DFT results

TlF (space group Pbcm) | r²SCAN+rVV10 | formation energy -1.9 eV per atom; vs experiment: formation enthalpy = -324.7 kJ/mol, or -1.683 eV/atom (298 K)